- the reaction SiH2* → SiH* + H* on Si-terminated C54-TiSi2(111): harmonic transition-state theory on RPBE//rev-vdW-DF2 (remark: the surface itself rearranges) log10 of the forward rate constant in s⁻¹ (200 °C) 7.3, log10 of the forward rate constant in s⁻¹ (300 °C) 8.2, log10 of the forward rate constant in s⁻¹ (400 °C) 8.9, log10 of the backward rate constant in s⁻¹ (300 °C, per site at unit coverages) 9.0
- reaction Ni(dmap)* → Ni* + dmap* on Ni-terminated δ-Ni2Si(100) (axes b < a < c), dmap: 1-dimethylamino-2-propoxide: harmonic transition-state theory on optB88-vdW//rev-vdW-DF2 (remark: the same calculation in rev-vdW-DF2 missed its lab check on barriers) log10 of the forward rate constant in s⁻¹ (200 °C) 0.0, log10 of the forward rate constant in s⁻¹ (300 °C) 2.4, log10 of the forward rate constant in s⁻¹ (400 °C) 4.0, log10 of the backward rate constant in s⁻¹ (300 °C, per site at unit coverages) 2.1
- surface reaction CH3C_ads → CH2C_ads + H_ads on Al3Sc(111), Al/Sc termination: harmonic transition-state theory on rev-vdW-DF2 (remark: this method missed its lab check on barriers) log10 of the forward rate constant in s⁻¹ (200 °C) 7.7, log10 of the forward rate constant in s⁻¹ (300 °C) 8.7, log10 of the forward rate constant in s⁻¹ (400 °C) 9.4, log10 of the backward rate constant in s⁻¹ (300 °C, per site at unit coverages) 6.6
- Ta(CH3)3Cl(ads) → Ta(CH3)3(ads) + Cl(ads) on ε-TaN(10-11) (N termination): harmonic transition-state theory on RPBE//rev-vdW-DF2 log10 of the forward rate constant in s⁻¹ (200 °C) 8.0, log10 of the forward rate constant in s⁻¹ (300 °C) 8.8, log10 of the forward rate constant in s⁻¹ (400 °C) 9.3, log10 of the backward rate constant in s⁻¹ (300 °C, per site at unit coverages) 4.3
- MoOCl2* dissociation to MoCl2* + O* at the (321) surface of molybdenum: harmonic transition-state theory on r2SCAN+rVV10//rev-vdW-DF2 (remark: the same calculation in rev-vdW-DF2 missed its lab check on barriers) log10 of the forward rate constant in s⁻¹ (200 °C) 9.0, log10 of the forward rate constant in s⁻¹ (300 °C) 9.7, log10 of the forward rate constant in s⁻¹ (400 °C) 10.2, log10 of the backward rate constant in s⁻¹ (300 °C, per site at unit coverages) 5.1
- CH2F2* dissociation to CHF2* + H* at the (211) surface of iridium: harmonic transition-state theory on rev-vdW-DF2 (remark: this method missed its lab check on barriers) log10 of the forward rate constant in s⁻¹ (200 °C) 9.2, log10 of the forward rate constant in s⁻¹ (300 °C) 9.6, log10 of the forward rate constant in s⁻¹ (400 °C) 9.9, log10 of the backward rate constant in s⁻¹ (300 °C, per site at unit coverages) 2.0, log10 of the reaction probability per collision from the gas (300 °C) -3.2
- the reaction acac* → CH3CCHC(CH3)O* + O* on Si-terminated CoSi2(111), acac: acetylacetonate: harmonic transition-state theory on optB88-vdW//rev-vdW-DF2 (remark: the same calculation in rev-vdW-DF2 missed its lab check on barriers) log10 of the forward rate constant in s⁻¹ (200 °C) 7.4, log10 of the forward rate constant in s⁻¹ (300 °C) 8.1, log10 of the forward rate constant in s⁻¹ (400 °C) 8.6, log10 of the backward rate constant in s⁻¹ (300 °C, per site at unit coverages) 8.2
- formation of 2 OH* from H2O* and O* on the Ru(10-15) facet: harmonic transition-state theory on r2SCAN+rVV10//rev-vdW-DF2 (remark: the same calculation in rev-vdW-DF2 missed its lab check on barriers; the barrier may be too low, as DFT didn't follow the whole path) log10 of the forward rate constant in s⁻¹ (200 °C, per site at unit coverages) 7.1, log10 of the forward rate constant in s⁻¹ (300 °C, per site at unit coverages) 7.8, log10 of the forward rate constant in s⁻¹ (400 °C, per site at unit coverages) 8.4, log10 of the backward rate constant in s⁻¹ (300 °C, per site at unit coverages) 4.2